Computed values

PdTe2 (space group Pnma), neutral interstitial C (C_i), supercell size: 24 atoms
functional: SG4
DOS within ~0.4 eV of E_F: 0.445 states/eV per atom

SrYGa4 (space group I-4m2), Sc substituting for Sr, 1 in 5
functional: DFT (PBEsol)
ΔE_sub: -0.2 eV

Ir2Rh3 (space group P21/m)
functional: r2SCAN meta-GGA
length of lattice vector a: 6.033 Å
unit-cell edge length b: 3.816 Å
c lattice constant: 6.038 Å
D_calc: 16.56 g/cm3
avg. NN distance r_NN: 2.684 Å
conventional unit-cell parameter β: 90.05 degrees

Ba2Nb5O9 (space group P4/mmm), K substituting for Ba, 1 in 4
functional: PET-MAD-S 1.6 (machine-learned potential)
ΔE_sub: 1.7 eV

CdHg5Te6 (space group P3m1), neutral Hg vacancy (VHg) (site 4 of 5), supercell size: 36 atoms
functional: r2SCAN meta-GGA
average outward displacement of the defect's nearest neighbors: -0.241 Å
maximum host-atom displacement: 0.288 Å

ordered GeSe0.5Te0.5(010) (space group Cm), 10.1-Å-thick slab
functional: r2SCAN meta-GGA
surface energy: 0.3 J/m²

BaInAs (space group Pnma), P substitutional on As (PAs), doped with 25% phosphorus
functional: HSE06 hybrid DFT
DOS within ~0.4 eV of E_F: 0.145 states/eV per atom

Hf2InN (space group R-3m), B substitutional on N (BN), 1-in-7 replacement
functional: DFT-LDA
remark: doubtful: it includes the strain energy of another functional's geometry
ΔE_sub: 2.7 eV

Ge3Si2C(11-20) (space group P3m1), 9.2-Å-thick slab
functional: GAM
remark: doubtful: it includes the strain energy of another functional's geometry
surface energy: 0.1 J/m²

ordered Hf3Te0.25S0.75 (space group P1)
functional: optPBE-vdW
DOS within ~0.4 eV of E_F: 0.707 states/eV per atom
enthalpy of mixing ΔH_mix from the I-4 end members Hf3Te and Hf3S: 19.59 meV atom⁻¹

Zr5Al3 (space group I4/mcm)
functional: MACE-MPA-0 (machine-learned potential)
volume per atom: 21 A^3/atom

wurtzite MgTe
functional: mBEEF
theoretical largest energy gap near the Fermi level: 3.453 eV
theoretical highest occupied to lowest unoccupied eigenvalue gap: 3.453 eV
measured: band gap = 3.49 eV (β, wurtzite, direct)

CaYSeS(11-20) (space group R3m), 7.9-Å-thick slab
functional: HSE06 hybrid DFT
electron work function: 2.4 eV

Ba5InAl5 (space group P-6m2), neutral H interstitial, 33-atom cell
functional: r2SCAN meta-GGA
maximum host-atom displacement: 0.164 Å

CaPt2In7 (space group Fmmm), Pb substitutional on In (PbIn) (12-fold site), 1-in-21 replacement
functional: r2SCAN meta-GGA
length of lattice vector a: 6.547 Å
unit-cell edge length b: 6.544 Å
c lattice constant: 21.80 Å
average distance from the dopant site to its 12 nearest neighbors: 3.303 Å
change in average atomic volume: 0.812 %

Cs5Hg19 (space group I4/m), Al substitutional on Hg (AlHg) (4-fold site), 1-in-19 replacement
functional: HSE06 hybrid DFT
remark: doubtful: it includes the strain energy of another functional's geometry
ΔE_sub: 1.0 eV

Cr2CoB2 (space group P4/mbm)
functional: DFT (PBEsol)
DOS within ~0.4 eV of E_F: 0.972 states/eV per atom
degree of spin polarisation around E_F: -13.55 %
largest local magnetic moment (spin contribution): 0.318 μ_B

HfTaSe2Te2 (space group P2/m), 2D form, 1L nanosheet
functional: HSEsol
theoretical E_gap: 0.0 eV

LaAgInGa (space group F-43m), Cd substituting for In, 25% Cd
functional: DFT (PBEsol)
remark: doubtful
total spin magnetic moment of the cell: 0.140 μ_B
largest local magnetic moment (spin contribution): 0.008 μ_B

Y3Sc4InN8 (space group Cm), neutral antisite Sc on the Y sublattice (ScY) (site 1 of 3), supercell size: 32 atoms, reference: pure elements
functional: DFT (PBEsol)
ΔE_f: -0.4 eV

MnCoCdSi (space group P4mm), (110) surface, 3.9 Å film
functional: DFT (PBEsol)
surface energy: 1.8 J/m²

Zr4Se2Te3S3 (space group Cm)
functional: LAK
remark: doubtful: it includes the strain energy of another functional's geometry
enthalpy of mixing ΔH_mix from the Pm end members Zr2SeTe3 and Zr2SeS3: 10.33 meV atom⁻¹

RbMg4Sb3 (space group R-3m), neutral Sb vacancy (8-fold site), 32-atom cell
functional: r2SCAN meta-GGA
remark: doubtful
total spin magnetic moment of the cell: 1 μ_B

pyrite-type FeF2
functional: LMBJ
theoretical highest occupied to lowest unoccupied eigenvalue gap: 0.000 eV